Simulation summary

r²SCAN run on MoSe₂ (Pa-3) finished: N(E) within ~0.4 eV of EF = 0.128 states/eV per atom, near-EF spin polarization = -60.06 %, maximum local spin moment = 2.055 Bohr magnetons
r2SCAN+rVV10 run on D019 AlTi₃, substitutional Cu impurity at the Al site (Cu_Al), 1 in 12 (remark: doubtful: the moment doesn't fit the electron count, so bands are partly filled on this k-mesh) finished: cell spin magnetic moment = 2.782 Bohr magnetons, maximum local spin moment = 0.623 Bohr magnetons
SCAN+rVV10 run on CHf₃N₂Nb (I4mm), substitutional O impurity at the C site (O_C), 1 in 5 (remark: doubtful: it includes the strain energy of another functional's geometry) finished: substitution energy E_sub = -2.8 eV
HSE06@PBE run on wurtzite AlP, (11-20) facet, 11.6 Å film finished: VBM depth below vacuum = 6.2 eV
PBEsol+DMFT run on GaInMn (Amm2) finished: calculated energy band gap = 0.0 eV
PET-OMAD-S (machine-learned potential) run on HfMgPdZr (P4mm), (110) facet, 9.2 Å film finished: surface energy = 1.5 J/m^2
r²SCAN run on Ta3Pd7Au2 (I4/mmm), neutral Ta vacancy (next to 12 Pd), 24-atom cell finished: N(E) within ~0.4 eV of EF = 0.515 states/eV per atom
HSE06 run on Ba6As4BiSb (P31m) finished: E_f = -1.2 eV atom⁻¹
PET-OMAD-S (machine-learned potential) run on Al₂As₃In₃NSb (Cm) finished: bulk modulus = 61 GPa
HSE06 run on PbSn2S2Se (P21), neutral Sn vacancy, 24-atom cell (remark: doubtful: the cell, or its vacuum, may be too small for this result) finished: calculated largest gap near EF = 0.379 eV, calculated energy gap between occupied and unoccupied states = 0.379 eV
HISS run on Ag₂Br₆Ru (R-3), two-dimensional (2D) nanosheet, 2 layers finished: magnetic moment = 0.2 μB per atom
PBEsol+D3(BJ) run on Ba₂InZn (Fm-3m) finished: N(E) within ~0.2 eV of EF = 0.773 states/eV per atom, mean carrier speed at the Fermi energy = 4.679 10⁵ m/s
r2SCAN+rVV10 run on AuNi₂PtSc₄ (R-3m), (11-20) facet, 11.4 Å film finished: workfunction = 3.6 eV
DD-r2SCANH run on InK₂O₄Tl (P2/m), neutral missing Tl atom (v_Tl), 32-atom cell finished: calculated largest gap near EF = 1.306 eV, calculated energy gap between occupied and unoccupied states = 0.645 eV, cell spin magnetic moment = 3 Bohr magnetons, maximum local spin moment = 0.874 Bohr magnetons
GGA-PBEsol run on Mn₅NbV₄ (P4/mmm) (remark: without LO-TO splitting) finished: top zone-centre optical mode = 382 cm⁻¹
DSH run on hexagonal GaO₃Y (P6₃cm), substitutional Pb impurity at the Ga site (Pb_Ga), 1 in 6 (remark: doubtful) finished: cell spin magnetic moment = 0.500 Bohr magnetons, maximum local spin moment = 0.135 Bohr magnetons
PBE0 run on BiGaIr₂Nb₂ (I-42d) finished: average volume per atom = 19 Å³ per atom
HSE06 run on AlCoMoTi (F-43m), substitutional Nb impurity at the Ti site (Nb_Ti), 25% Nb finished: N(E) within ~0.4 eV of EF = 0.373 states/eV per atom, near-EF spin polarization = 17.81 %, cell spin magnetic moment = 15.95 Bohr magnetons, maximum local spin moment = 2.120 Bohr magnetons
rVV10 run on ScSb3Se4Te2 (Pm), sheet, 2 layers (remark: doubtful) finished: VBM depth below vacuum = 4.1 eV
HSE06 run on ZnGaNO (Pmc21), (010) surface, 11.2 Å film finished: VBM depth below vacuum = 6.4 eV
HSE06 run on ordered Hf₀.₂Ti₀.₈C (C2/m), (110) facet, 8.8 Å film finished: N(E) within ~0.2 eV of EF = 0.111 states/eV per atom
rVV10 run on Mo₂NbS₈Ta (Pmm2) finished: N(E) within ~0.4 eV of EF = 0.370 states/eV per atom
HSEsol run on Mg2Sc3Pd4, (0001) film, about 9 Å thick (on the ordered crystal's own axes) finished: workfunction = 2.9 eV
HISS+SOC run on PdCu3 (I4/mmm), (100) surface, 7.4 Å film (remark: doubtful: the k-mesh, or the interpolation on it, may be too coarse) finished: workfunction = 4.6 eV